Calculated properties

formula  symmetry  case  theory  remark  result
dissociation of adsorbed SiH2I2 into SiH2I* and I* on Si-terminated TiSi2(111) (C54 structure) bearing 5.9 I atoms per nm²  -  1.36 nm² surface supercell  harmonic transition-state theory on RPBE//rev-vdW-DF2  the layer has a lower arrangement that the search missed; the surface itself rearranges; the reactant is unbound in this method, so this means little  log10 of the forward rate coefficient in s⁻¹ at 200 °C -10.5; log10 of the forward rate coefficient in s⁻¹ at 300 °C -6.6; log10 of the forward rate coefficient in s⁻¹ at 400 °C -3.9
perovskite SrHfO3 with 1 In for Hf and 1 Nb for Hf in 8 formula units  -  lowest arrangement found, stress-free, space group P-1, pseudocubic axes a ≤ b ≤ c  r²SCAN+rVV10  not checked against measurements  lattice parameter along the a axis 4.064 Å; b-axis length 4.071 Å; cell length c 4.079 Å; volume per f.u. 67.49 Å3; average bond angle at the anions bridging octahedra 157.5 °; maximum deviation from 90° of the angles between lattice vectors 0.3 °
the gas-phase ion-pair formation e⁻ + W(CO)5(thf) → W(CO)4(thf)⁻ + CO⁺ + e⁻  -  thf: tetrahydrofuran  B2GP-PLYP-D3(BJ)//ωB97X-D3(BJ)  not checked against measurements  minimum energy thermochemically required for the reaction at 0 K 14.70 eV
SiO2 on Si0.75Ge0.25(001) pseudomorphic to Si  -  Si dangling bond (backed by two Si and one Ge, a centre of the Pb family) near the interface, 0.9 Å into the Si0.75Ge0.25 from interface 1, total charge 0, reaction: Si-H + H2S → Si-SH + H2  r²SCAN  one path at one site in one model; not checked against measurements  energy at the top of the reaction barrier, taking the isolated uncharged passivated site plus H2S in vacuum as zero 1.92 eV
V2AlC  P63/mmc  vacancy-assisted Cr migration, substitutional on the Al site, paired with V_Al  r²SCAN  not checked against measurements  impurity–vacancy binding energy (positive if attractive) -0.03 eV
La,W-codoped polar orthorhombic ZrO2 (Pca2₁) with 6.25% La and 3.12% W on the cation sites  -  at zero stress, one Zr29La2WO64 SQS realization, spatially uniform switching, roles of polar and spacer layers exchanged  GGA-PBEsol  not checked against measurements  energy barrier for polarization reversal 27.0 meV per formula unit; E_reversed − E_initial (dopants fixed in place) 2.1 meV per formula unit; ferroelectric polarization Ps along c, half of the total reversal 2P_s 51.9 μC cm⁻²
amorphous oxide of In and Ga in the atomic ratio 1:2  -  O atom (bonded to 3 Ga; 2.79 Å from the defect) at an O vacancy holding one H (charge +1; as H on metal; the missing O was bonded to 3 Ga; nearest metals Ga at 1.7 Å, Ga at 1.9 Å, Ga at 2.2 Å, In at 3.2 Å and Ga at 3.7 Å)  r²SCAN  not checked against measurements; a learned potential made the glass; includes a lasting rearrangement of the glass; without the cell's charged background, about 0.2 eV higher per unit of positive charge; with the core hole its sign may differ  initial-state O 1s core-level shift (CLS) from the mean O binding energy in the defect-free film 0.79 eV; defect-induced initial-state shift in the O 1s binding energy of the same atom 0.59 eV
BN  F-43m  B antisite on the N site (BN), charge 0, spin 1, about Cs symmetry, nucleus: B with 3 N at 1.53 to 1.55 Å and 1 B at 1.73 Å, 1.73 Å from the atom with the most spin, mean of 2 alike  r²SCAN on HSE06 geometries  the ground state is unsure; in a test radical the isotropic part was over 25% off the all-electron value  isotropic ¹¹B hyperfine coupling constant 53.9 MHz; b(¹¹B) (A∥ = a + 2b) 13.8 MHz
quartz (SiO2)  P3221  Ge substituting for Si next to S substituting for O (GeSi–SO), charge -1, spin 1/2, about C1 symmetry, nucleus: Ge with 3 O at 1.81 to 1.84 Å and 1 S at 2.39 Å, part of the defect and with the most spin  r²SCAN on HSE06 geometries  a lower, rearranged state exists; the isotropic part lacks core polarization  isotropic component of the germanium-73 hyperfine tensor -711 MHz; ⁷³Ge anisotropic hf coupling A_aniso (A∥ = A_iso + 2A_aniso) -11.2 MHz
Ti2CN  I41/amd  Ta migration by the interstitial mechanism, an ordered alloy  r²SCAN  -  QTAIM charge of Ta in the ground-state configuration 2.09 e; magnetic moment of Ta in the lowest-energy state 0 μ_B; defect-induced volume change upon relaxation, lowest-energy state 24.8 Å3; shortest Ta–C interatomic distance in the most stable configuration 2.12 Å; shortest Ta–N interatomic distance in the most stable configuration 2.14 Å
zinc-blende ZnS  -  Ti substituting for Zn (TiZn), total spin moment of 1 μB in the +1 charge state and 2 μB in the 0 charge state  HSE  such values missed their lab check  Franck–Condon relaxation energy in charge state +1 after a vertical transition from charge state 0 0.38 eV; S (q = +1, from the q = 0 geometry) 12; effective vibrational energy ħΩ of the charge +1 state along the +1/0 configuration coordinate 30 meV; Franck–Condon relaxation energy in charge state 0 after a vertical transition from charge state +1 0.38 eV; S (q = 0, from the q = +1 geometry) 12; effective vibrational energy ħΩ of the charge 0 state along the +1/0 configuration coordinate 30 meV
Ia-3 In2O3 with 4.8×10²⁰ Lu atoms/cm³ occupying 1.56% of the In positions  -  neutral impurity under periodic boundary conditions, site surrounded by 6 O, site-symmetry group 2, cell held at the undoped r2SCAN lattice, without spin-orbit coupling  TASK on r²SCAN geometries  not checked against measurements; another form is close in energy, and other methods may prefer it  doping-induced valence band edge shift (aligned at the host cores) -0.006 eV; fraction of spectral weight preserved at the valence band edge 98 %; percentage contribution of lutetium to the valence band maximum (VBM) 0.1 %; doping-induced conduction band edge shift (aligned at the host cores) 0.042 eV; conduction-band-edge spectral weight after doping 99 %; Lu contribution to the conduction band minimum 0.4 %
an extra Al atom in amorphous sp²-bonded BN  -  charge +1, Fermi level at mid-gap, mean over cells' lowest sites  r²SCAN+rVV10 on r²SCAN geometries  not checked against measurements; the glass is a bond-switching model; the glass settled further in some cells  E_sol (ref. bulk Al) -2.72 eV; solution energy relative to a free Al atom -6.46 eV
P42/nmc-phase ZrO2 whose cation sites are 6.25% Sc and whose anion sites are 3.12% H  -  zero stress, one Zr30Sc2O62H2 special quasirandom structure (SQS)  r²SCAN+rVV10  -  average Bader charge of Sc 2.11 e; average Bader charge of Zr 2.69 e; average Bader charge of O -1.35 e; average Bader charge of H -0.63 e
dissociation of adsorbed HCOOH to adsorbed HCOO and H on Rh(111) with 1.3 preadsorbed acetylacetonate ligands per nm²  -  1.57 nm² cell, acac: acetylacetonate  harmonic transition-state theory on optB88-vdW//rev-vdW-DF2  the same calculation in rev-vdW-DF2 missed its lab check on clean surfaces' barriers  log10 of the forward rate coefficient in s⁻¹ at 200 °C 10.3; log10 of the forward rate coefficient in s⁻¹ at 300 °C 10.8; log10 of the forward rate coefficient in s⁻¹ at 400 °C 11.2; log10 of the reverse reaction rate per site in s⁻¹ at unit coverages and 300 °C 5.3
Cu2Al3  P-3m1  unsupported Ø 1.16 nm nanowire with [2-1-10] axial orientation, made, 30-atom Al18Cu12 repeat unit  r²SCAN  this method missed its lab check on elements' work functions; magnetic here, unlike the bulk, perhaps spuriously  electron work function 4.30 eV
NbC  Fm-3m  Au migration by the interstitial mechanism  RPBE on r²SCAN geometries  not checked against measurements; the ideal crystal is unstable in this method  barrier to long-range 3D migration 3.78 eV; highest saddle-point energy along the Au diffusion path relative to bulk Au 12.10 eV; energy of the true interstitial relative to the lowest-energy configuration, in which it occupies a host site 1.97 eV; migration barrier for purely interstitial diffusion, without occupying a host lattice site 1.81 eV
cubic ZnS (F-43m) with Al on 1.56% of the Zn sites (4.0×10²⁰ cm⁻³)  -  periodic array of neutral dopants, at the undoped r2SCAN lattice, no spin-orbit coupling  LAK on r²SCAN geometries  the same calculation in HSE06 missed its lab check  εF − εv 3.855 eV; increase in the optical absorption threshold energy 0.726 eV; optical effective mass of electrons m*_opt 0.377 m0; unscreened free-carrier plasma energy 1.21 eV
reaction CuH* + H* → Cu* + H2* on Al/Cu-terminated η2-CuAl(001) (axes b < c < a)  -  -  harmonic transition-state theory on optB88-vdW//rev-vdW-DF2  the same calculation in rev-vdW-DF2 missed its lab check on barriers; the saddle is only one stage's, and another may be higher; a lower minimum lies just before the saddle; DFT didn't follow the whole path  log10 of the site-normalized forward rate constant in s⁻¹ at unit coverages, 200 °C 2.8; log10 of the site-normalized forward rate constant in s⁻¹ at unit coverages, 300 °C 4.6; log10 of the site-normalized forward rate constant in s⁻¹ at unit coverages, 400 °C 5.9
O/TiN(111) (1 ML in bulk-continuation N sites, 1/3 of the O present as OH)  -  Cl atom (bonded to Ta, and to Ti of the surface) of intact adsorbed TaCl5, adsorption density 1.08 nm⁻²  RPBE ΔSCF on r²SCAN+rVV10 geometries  its lab check passed, but had no case like this; an idealized termination; a bond of the surface opens  Cl 2p3/2 BE (vs. EF, one-point calibration to experiment) 199.52 eV
wurtzite GaN  P63mc  Sc on Ga's site next to interstitial Be, charge +2, Cs symmetry, local vibrational mode: the 3rd highest of 7, mostly of atoms other than the defect's Be, in a phonon gap  RPBE at r²SCAN's lattice  its lab check passed, but had no case like this  harmonic wavenumber ν̃ 502 cm-1
amorphous In-Ga-Zn oxide (In:Ga:Zn = 2:1:1)  -  O atom (bonded to 2 In, 1 Ga and 1 Zn; 3.88 Å from the defect) at interstitial H (charge -1; as H on metal; nearest metals In at 1.8 Å, Ga at 1.9 Å, Ga at 2.7 Å, Ga at 3.2 Å and In at 3.2 Å)  HSE06 on r²SCAN geometries  such values missed their lab check; a learned potential made the glass; the structure isn't a minimum in HSE06; usually not the lowest form at this charge; includes a lasting rearrangement of the glass  nuclear quadrupole coupling constant C_Q of ¹⁷O 2.56 MHz
loss of one H atom from adsorbed CH3C(CH2)OH to the Pt(111) surface, leaving CH3C(CH)OH* and H*  -  -  optB88-vdW//rev-vdW-DF2  the same calculation in rev-vdW-DF2 missed its lab check  forward barrier Ea,fwd, referenced to the adsorbed reactant 0.80 eV; apparent activation energy relative to the gas-phase reactant -0.71 eV
self-trapped holes (a peroxide at charge +2) in amorphous InGaZnO4 (cooled at 270 K/ps)  -  on atoms within a few Å of an O site at the top of the valence band, originally bonded to Zn at 1.94 Å, Zn at 1.99 Å, Zn at 2.00 Å, In at 2.22 Å, Fermi level at the conduction band minimum, against the perfect film  DD-PBE0  a learned potential made the glass; not checked against measurements, and a related check on crystals missed; a single hole may be bound too weakly; one site in one model; includes a lasting rearrangement of the glass  defect formation energy, q = +1 1.97 eV
Mn-doped Σ3 (110) twist grain boundary of bcc Mo  -  on Mo sites, solute coverage 4.75 atoms/nm²  PBEsol + Landauer transport  the same calculation in r2SCAN missed its lab check on pure metals' clean boundaries; the functionals differ widely on the added resistance; what a magnetic solute adds depends strongly on the functional; may not be converged  spin-up resistance-area product 1.61 fΩ m²; spin-resolved specific resistance (spin down) 1.74 fΩ m²
In-Ga-Zn oxide (amorphous, 4:1:1 metal atomic ratio)  -  In atom (bonded to 5 O; 2.26 Å from the defect) at an O vacancy holding one H (charge +1; as H on metal; the missing O was bonded to 4 In; nearest metals In at 2.1 Å, In at 2.2 Å, In at 2.3 Å, In at 2.8 Å and In at 3.8 Å)  LAK on r²SCAN geometries  such values missed their lab check, which had only other elements; a learned potential made the glass  ¹¹⁵In quadrupole coupling C_Q (eQV_zz/h) 249 MHz
one S atom on freestanding h-BN monolayer with a V_B defect having its 3 rim sites occupied by substitutional O  -  at the saddle point for passage through the sheet  r²SCAN+rVV10  bonds of the sheet break open  calculated gap between the highest occupied and lowest unoccupied states at Γ for a sheet supercell of 71 atoms 3.08 eV
transition state no. 3 for Si-N bond cleavage of the silicon nitride cluster model SiF3-NHSiH3 by aqueous H3O⁺-assisted acid hydrolysis  -  2 further explicit waters, etchant at 1 mol/L, associative path; at this point: Si-O forms  ωB97M-V/SMD//B3LYP-D4  -  Wiberg index of the scissile Si–N bond to the leaving group 0.52; net atomic charge of the silicon centre from intrinsic atomic orbitals 2.03 e; IAO charge q(N) of the leaving atom -0.94 e; WBI of the forming Si–O bond 0.04
wurtzite AlN  P63mc  Al on N's site, charge +4, atom: N with 5 Al at 1.93 to 2.07 Å, 2.1 Å from the defect  HSE06 ΔSCF on r²SCAN geometries  such values missed their lab check; metastable, as the same atoms form a lower defect  N 1s binding energy shift with respect to the pristine bulk 2.67 eV
atomic H on IrSi(011), Si termination, axis convention b < a < c, precovered by 8.9 Cl per nm²  -  1.57 nm² surface supercell  rev-vdW-DF2  -  shortest H–Ir bond length between adsorbate and surface 1.60 Å
Ti(CH2)(CH3)(a) → Ti(CH3)(a) + CH2(a), Ti5Si3(0001), Si/Ti termination  -  -  r²SCAN+rVV10//rev-vdW-DF2  this method puts whole depositions too far uphill; run without spin, with rev-vdW-DF2's change with spin added; the program warned about an electronic state  reaction energy for separately adsorbed reactants and products -0.29 eV
HfN  Fm-3m  freestanding 1.17-nm-thick (111)-oriented thin film, 9 atomic layers, symmetric Hf termination  r²SCAN  magnetic here, unlike the bulk, perhaps spuriously; functionals differ widely on its moments  Fermi-level DOS per atom 0.428 states/(eV atom)